Calculated properties

tetragonal Zr5NiSb9 (P4/n) by r²SCAN -> magnetic moment per atom 0.0 μB/atom
tetragonal Ra2GaPN4 (I-4) by r²SCAN -> magnetic moment per atom 0.0 μB/atom
orthorhombic Ni3InAs (Pbcm) by PBEsol, Reuss's bound at 300 K -> PBEsol-calculated K_Reuss at 300 K 148 GPa
HgICl (I212121) by the Wannier-Mott model (on r²SCAN's masses and permittivity) -> exciton radius in the hydrogenic Wannier-Mott model 10.1 angstrom, exciton binding energy in the hydrogenic Wannier model 0.161 eV
orthorhombic CaTaO3 (Cmcm) by r²SCAN+rVV10, from the optical spectrum -> plasma frequency of the Drude term 3.39 eV
trigonal ordered GaSe0.5S0.5 (P3m1) by HSE06 -> computed Eg 2.1 eV
cubic Y4Ge3 (I-43d) by r²SCAN -> formation energy -1.0 eV atom⁻¹
orthorhombic GaSbO4 (Cmmm) by DD-r²SCANH with spin-orbit coupling -> lowest direct band-to-band transition energy minus band gap in DD-r2SCANH 0.00 eV
tetragonal KF3 (P4/mbm) by r²SCAN -> mean refractive index change per unit pressure 21.74 10⁻³ per GPa, highest photoelastic stress coefficient 207.68 per TPa, maximum acousto-optical figure of merit n⁶p²/(ρv³) for longitudinal sound waves 41.49 10⁻¹⁵ s³/kg, maximum Brillouin figure of merit n⁷p²/(ρv) 1186.4 10⁻⁹ m² s/kg
As8O11 (P-1) by r²SCAN with independent particles and G0W0's gap, where absorption reaches 1 per μm (remark: by direct transitions alone, 0.11 eV above the indirect gap) -> photon energy at which the absorption coefficient reaches 1 μm⁻¹ 4.63 eV
cubic PbPtSe (P213) by r²SCAN -> magnetic moment per atom 0.0 μB/atom
orthorhombic RbTlP2Se6 (Imm2) by r²SCAN+rVV10 (remark: without LO-TO splitting) -> highest phonon wavenumber at q = 0 (without LO–TO splitting) 501 cm-1
hexagonal ScIr3B4 (P63/m) by r²SCAN+rVV10 -> majority-minus-minority spin polarisation of the current 0.0 %, square root of the Fermi-surface average of v_F² 4.00 10⁵ m/s, minimum plasma frequency over all directions 1.81 eV, resistivity–mean free path product 54.0 10⁻¹⁶ Ω m², minimum ρλ over the transport axes 44.1 10⁻¹⁶ Ω m², resistivity times electron mean free path along the axis where the product is largest 60.9 10⁻¹⁶ Ω m²
Ba3MoN3 (P63/m), wavelength: 633, thickness: 10 by r²SCAN+rVV10 -> solar absorptance of a flat surface 75 %, daylight transmittance at a film thickness of 10 nm 60 %, hyperbolic window width ΔE 0.28 eV, difference in %R between polarizations (λ = 633 nm) 2 points
tetragonal Li2Ba3Au4 (I4/mmm) by r²SCAN -> D_calc 8.24 g/cc, energy relative to the most stable decomposition products 20 meV atom⁻¹, energy of cohesion 3.21 eV atom⁻¹, total density of states (TDOS) at EF 0.62 per eV per atom
monoclinic Nb3SbS6 (Cm), temperature: 300 by r²SCAN -> cutoff MFP giving half of the total lattice thermal conductivity at 300 K by the BTE with the r2SCAN meta-GGA 41.8 nm